[DFT-HSE06] wurtzite GaN, Mn_Ga-Sc_Ga complex, charge +2, spin 1, about Cs symmetry, nucleus: Ga with 4 N at 1.92 to 2.04 Å, 3.2 Å from the atom with the most spin, mean of 2 alike: ⁶⁹Ga quadrupolar coupling constant C_Q = 28.6 MHz, electric field gradient asymmetry parameter = 0.17, Voronoi atomic spin population ρ = 0.008 electrons, local s-channel spin population (PAW-sphere projection) = 0.003 electrons, atomic p spin population ρ_p (PAW sphere) = 0.006 electrons